| crystal | space group | system | method | remark | result |
|---|---|---|---|---|---|
| an antiparallel bilayer of BN midway between Ab Ba and Ab Cb stacking | - | sites lettered from the bottom, anions in capitals | LDA | not checked against measurements | energy relative to Ab Ba stacking 4.86 meV per unit cell; distance from the top atomic plane of the lower layer to the bottom atomic plane of the upper layer 3.294 Å |
| the gas-phase dissociative electron attachment e⁻ + PH2(iPr) → PH2 + iPr⁻ | - | - | CCSD(T)//ωB97X-D3(BJ) | not checked against measurements | thermochemical onset at 0 K 3.07 eV |
| hydrogenated amorphous silicon nitride (SiN:H) with 20% H (modelled as Si44N62H26) | - | reaction Si-H + HBr → Si-Br + H2 of one molecule with one Si-H bond, at one 1.47 Å bond picked as typical, with the attacked Si bonded to 1 H and 3 N, and the leaving H to 1 Si | r²SCAN+rVV10 | not checked against measurements; the glass is a bond-switching model | pre-reactive complex energy relative to the separated reactants (free molecule and empty glass) 0.53 eV |
| the gas-phase dissociation InMe2(OiPr) → InMe(OiPr) + CH3 | - | - | PBE0-D3(BJ)//ωB97X-D3(BJ) | not checked against measurements | 0 K bond dissociation energy 2.51 eV |
| periodic bulk crystal of ScF3 | Pm-3m | etch reaction ScF3(s) + TMEDA(g) → ScF3(TMEDA)(g) (TMEDA = tetramethylethylenediamine) | r²SCAN+rVV10 | - | overall reaction energy per removed atom 1.36 eV |
| HfO4Zr | Pc, monoclinic | H-F pair (H_i–F_O), alloy with ordered site occupancies, energetically preferred defect structure taken separately for each charge | HSE | not checked against measurements | formation energy relative to the unstrained crystal at -1.5% hydrostatic volume strain, charge -2, Fermi energy at the valence band edge 136 meV; formation energy relative to the unstrained crystal at +1.5% hydrostatic volume strain, charge -2, Fermi energy at the valence band edge -129 meV; E_form(ε_biax = -2%) − E_form(ε_biax = 0), (001) plane, q = -2, EF = EV 16 meV; E_form(ε_biax = +2%) − E_form(ε_biax = 0), (001) plane, q = -2, EF = EV -82 meV; change in defect formation energy at -1% strain under uniaxial stress along [100], charge state -2, Fermi level at the VBM -56 meV; change in defect formation energy at +1% strain under uniaxial stress along [100], charge state -2, Fermi level at the VBM 42 meV |
| Ca + Re system (two neutral atoms in free space) | - | different orbitals for different spins, lowest state found | scalar-relativistic MP2 | unlike r2SCAN's | Nα − Nβ at R = 2.4 Å 5 |
| pristine Ru(0001) | - | reaction Hf(OtBu)4 → C16H35HfO4* + H* (by C-H scission; Hf(OtBu)4 = tetrakis(tert-butoxo)hafnium) at a full inhibitor layer of bis(dimethylamino)dimethylsilane (bound by SiMe2(NMe2)2 → SiC6H17N2* + ½ H2; 1.9 per nm²), 1.57 nm² supercell, gas pressure 10 Pa | transition-state theory on r²SCAN+rVV10 | not checked against measurements; assumes that the H is carried off; the inhibitors move aside, over an unknown barrier; with estimated vibrations | lg(r_net / s⁻¹) per site, competing pathways excluded, T = 150 °C -16.9; lg(r_net / s⁻¹) per site, competing pathways excluded, T = 250 °C -14.8; lg(r_net / s⁻¹) per site, competing pathways excluded, T = 350 °C -13.3 |
| m-HfO2 | - | N in an interstitial position (N_i), most stable geometry for each charge state | HSE | not checked against measurements | minimum principal component of the elastic dipole tensor, charge state +1, Fermi level at the valence band maximum (positive for expansion) -1.6 eV; elastic dipole tensor, middle principal component, q = +1, EF at VBM, positive if the defect expands the lattice 5.5 eV; highest elastic dipole principal value for the defect with charge +1, Fermi level at the top of the valence band (expansion positive) 10.5 eV |
| gaseous RhMeCl⁺ | - | triplet, cation of: chloro(methyl)rhodium | ωB97X-D3(BJ) | - | Rh-C internuclear distance 1.984 Å; Rh-Cl internuclear distance 2.137 Å; angle subtended at Rh by C and Cl 96 ° |
| gaseous ZrCl3(NH2) | - | name: amidotrichlorozirconium | binary-encounter-Bethe (BEB) theory on Hartree-Fock orbitals with an ωB97M-V threshold | not checked against measurements; Hartree-Fock's electronic state may differ from DFT's | total electron-impact ionization cross section Q_ion(100 eV) 14.6 Å²; total electron-impact ionization cross section Q_ion(200 eV) 11.6 Å²; total electron-impact ionization cross section Q_ion(500 eV) 6.74 Å²; total electron-impact ionization cross section Q_ion(1000 eV) 4.07 Å² |
| electron-induced dipolar dissociation of gaseous ZnFI into I⁻ and ZnF⁺ | - | - | ωB97M-V//ωB97X-D3(BJ) | not checked against measurements | thermochemical onset at 0 K 9.65 eV |
| diffusion of the Si self-interstitial along the coincidence interface of Si-terminated CoSi2(111) with β-Si3N4(0001) | - | domain-matched at 4:1 surface unit cells, 0° twist, Si3N4 carrying strains of -1.2% and -1.2% | RPBE | the same calculation in r2SCAN missed its lab check; an idealized interface; the defect's lowest form includes an antisite, and might come apart | [-101] migration barrier 2.05 eV; [1-21] migration barrier 2.05 eV; lowest-direction migration energy relative to bulk -0.56 eV; migration barrier in the easiest direction minus the bulk's, plus the segregation energy -1.14 eV |
| amorphous Si3N4 with surface densities of 4.3 NH2 and 4.3 NH per nm² | - | reaction Mo(CO)6 → MoC6O6(NH2)* (in which the surface's Si-N bond parts, with what it took from the surface in brackets) at a full inhibitor layer of HCOOH (bound by HCOOH + NH2* → CHO2* + NH3; 4.3 per nm²), 1.16 nm² supercell, gas pressure 10 Pa | transition-state theory on r²SCAN+rVV10 | not checked against measurements; its edge-sharing tetrahedra may be unusually reactive; one patch of a glass that a learned potential made; the slab has a lower form; with estimated vibrations | lg(r_net / s⁻¹) per site, competing pathways excluded, T = 150 °C -13.1; lg(r_net / s⁻¹) per site, competing pathways excluded, T = 250 °C -11.0; lg(r_net / s⁻¹) per site, competing pathways excluded, T = 350 °C -9.5 |
| SiMe3(NHSiMe3) adsorbed on Si0.5Ge0.5(100)-(2×1), with one H on each dimer atom | - | molecular adsorption, coverage 0.82 nm⁻² | HSE06-D3//r²SCAN+rVV10 | not checked against measurements; one random arrangement of the alloy | binding energy to the surface (negative if bound) -0.67 eV |
| aqueous cleavage of the Si-O bond of Si(OH)F2-OH by OH⁻ | - | plus 3 explicit H2O, etchant conc. 1 M, proceeding associatively | ωB97M-V/SMD//B3LYP-D4 | this method missed its lab check | gas-phase ΔEel part of the activation Gibbs energy at 25 °C 77.2 kJ mol⁻¹; continuum solvation contribution to the Gibbs energy of activation at 25 °C 3.5 kJ mol⁻¹; zero-point vibrational energy (ZPVE) contribution to the Gibbs energy of activation at 25 °C -9.8 kJ mol⁻¹; thermal enthalpy term ΔH‡_therm of the Gibbs energy of activation at 25 °C -2.7 kJ mol⁻¹; -TΔS term in the Gibbs free energy barrier at 25 °C 5.5 kJ mol⁻¹ |
| orthorhombic antipolar polymorph of ZrO2 with Pbca symmetry | - | in-plane cell vectors of the polar phase's (001) plane scaled by 0% biaxial strain, own orientation of lowest energy | HSE06 on r²SCAN+rVV10 geometries | not checked against measurements | top of the occupied states relative to that of the polar orthorhombic Pca2_1 film, anion-aligned -0.13 eV; conduction band edge relative to that of the polar Pca21 film, with levels aligned at the anions -0.15 eV |
| polar orthorhombic (Pca21) ZrO2 with Ce on 6.25% of the cation sites | - | (111) film at 0% biaxial strain, one quasi-random Zr30Ce2O64 cell, uniform polarization reversal through the tetragonal structure | LDA | not checked against measurements | energy barrier for polarization reversal 29.0 meV per formula unit; E_reversed − E_initial (dopants fixed in place) 2.6 meV per formula unit; spontaneous polarisation along c, taken as half the switched charge 53.2 μC cm⁻² |
| 3C-CSi | F-43m, cubic | Ar in an interstitial position (Ar_i), in the lowest-lying minimum on its diffusion path | GGA-PBEsol | not checked against measurements | relaxation volume in charge state 0 18.3 Å^3 |
| (Al, Ta) co-doped rutile TiO2 with 1 Al and 1 Ta on Ti sites in 8 formula units | - | most stable candidate in the search, 0% biaxially strained (001) layer with monoclinic Cm symmetry | GGA-PBEsol | not checked against measurements | lowest Γ-point optical phonon frequency (24-atom cell, no LO-TO splitting) 52 cm^-1; frequency of the highest zone-center optical mode (24 atoms per cell, no LO/TO splitting) 837 cm^-1 |
| interstitial O in amorphous In-Ga-Zn oxide (In:Ga:Zn = 4:2:3) | - | at a site where it rests at charge 0 as a peroxide ion, with O bonded to Ga at 1.92 Å, Zn at 2.08 Å, and O bonded to Zn at 1.94 Å, Zn at 1.99 Å | HSE | a learned potential made the glass; not checked against measurements, and a related check on crystals missed; one site in one model | (0/-2) thermodynamic transition level above the valence band edge 1.44 eV |
| Si(100)-(2×1), with one H on each dimer atom | - | reaction Si-H* + HfBr4 → Si-HfBr3* + HBr (ligand exchange on a hydrogen-ended surface), 1.18 nm² cell | rev-vdW-DF2//r²SCAN+rVV10 | not checked against measurements | activation energy with respect to the adsorbed reactant 1.65 eV; saddle-point energy relative to the separated reactants 1.22 eV; reverse barrier from the adsorbed products 0.23 eV; overall energy barrier including desorption (largest rise from any state to a later one) 1.75 eV |
| Pca2₁ Hf0.5Zr0.5O2 with 3.12% Ba on cation sites, compensated by vacancies on 1.56% of O sites | - | unstressed, one Zr16Hf15BaO63 special quasi-random structure, single-domain, long axis labelled 1, positive 3 along the polarization relative to the fluorite parent phase | r²SCAN | not checked against measurements | piezoelectric tensor element e33 -1.35 C m⁻²; piezoelectric tensor element e31 -1.88 C m⁻²; piezoelectric tensor element e32 -1.80 C m⁻²; piezoelectric tensor element e15 -0.32 C m⁻²; piezoelectric tensor element e24 0.59 C m⁻² |
| Si-terminated IrSi(011) with one Ir atom 3.5 Å below the surface replaced by Hf | - | lattice constants ordered b < a < c | RPBE on rescaled rev-vdW-DF2 geometries | the same calculation in rev-vdW-DF2 missed its lab check on pure metals; a whole plane shifted sideways, so it may depend on the slab's size | substitution energy E_sub (Hf on the Ir site, elemental solid reference states) 0.11 eV |
| SiO2(101) surface (α-cristobalite) bearing 4.9 OH/nm² as single silanols | - | reaction O-H* + SiMe3Cl → O-SiMe2Cl* + CH4 (first ligand exchange), in-plane supercell area 1.63 nm² | transition-state theory on ωB97M-V//r²SCAN+rVV10 | r2SCAN+rVV10 missed its lab check on barriers; a lower path may exist; other bonds change too | base-10 logarithm of the rate constant (s⁻¹) at 300 °C, with the adsorbed state as the initial state -4.9; base-10 logarithm of the rate constant (s⁻¹) at 400 °C, with the adsorbed state as the initial state -2.4 |
| gas-phase reaction GeF3 → GeF2 + F | - | - | a collision-limit estimate on r²SCAN-D4//PBE0-D3(BJ) | not checked against measurements | log₁₀ of the upper-bound high-pressure-limit rate coefficient in s⁻¹ at 200 °C -16.4; log₁₀ of the upper-bound high-pressure-limit rate coefficient in s⁻¹ at 300 °C -10.6; log₁₀ of the upper-bound high-pressure-limit rate coefficient in s⁻¹ at 400 °C -6.6 |
| bare TiN(100) | - | (2,4-dimethylpentadienyl)(ethylcyclopentadienyl)ruthenium adsorbed on a full inhibitor layer of acetic acid (bound by AcOH → C2H3O2* + ½ H2; 5.6 per nm²), less one molecule per cell,, 1.78 nm² cell, gas at 10 Pa | transition-state theory on r²SCAN+rVV10 | not checked against measurements; with estimated vibrations | log10 of the equilibrium site occupancy (fraction of sites) by the intact molecule at 250 °C, neglecting reactions -3.5 |
| an O vacancy in amorphous In-Ga-Zn oxide (In:Ga:Zn = 3:1:1) | - | 168-atom sample no. 4, Fermi level at the conduction band minimum, against ½O2 | DD-PBE0 | a learned potential made the glass; not checked against measurements | minimum formation energy among the sites for charge +2 2.50 eV; minimum formation energy among the sites for charge 0 2.41 eV |
| H interstitial near the amorphous HfO2/amorphous InGa3Zn2O8 interface | - | within amorphous HfO2, 3.4 Å off interface 2, attached to 1 O in charge state q = +1, to 2 Hf in charge state q = -1 | HISS | one site in one model; the same calculation in HSE06 missed its lab check | defect effective U parameter centered on charge state 0 -3.36 eV |
| gas-phase reaction SiI3OCH(CH3)2 → CH3CHCH2 + SiI3OH | - | - | r²SCAN-D4//PBE0-D3(BJ) | the same calculation in ωB97M-V missed its lab check on main-group barriers | single-step activation enthalpy at 298 K 195.4 kJ mol⁻¹ |
| the reaction CH3NC(CH3)NCH* + O* → CH3NC(CH3)NC* + OH* on Rh(111) | - | - | harmonic transition-state theory on optB88-vdW//rev-vdW-DF2 | the same calculation in rev-vdW-DF2 missed its lab check on barriers | log10 of the forward reaction rate per site in s⁻¹ at unit coverages and 200 °C -1.1; log10 of the forward reaction rate per site in s⁻¹ at unit coverages and 300 °C 1.5; log10 of the forward reaction rate per site in s⁻¹ at unit coverages and 400 °C 3.4; log10 of the reverse rate constant in s⁻¹ at 300 °C, per site at unit coverages 1.1 |
| Cl + Zn system (two neutral atoms in free space) | - | different orbitals for different spins, lowest state found | scalar-relativistic ωB97M-V | unlike r2SCAN's | Nα − Nβ at R = 0.45 Å 1 |